Calculated properties

We ran r²SCAN on Ba2NbSnO6 (barium niobium tin oxide) (P4/mmm) and found that its lowest optical phonon frequency at Γ (imaginary shown as negative) is -67.18 1/cm.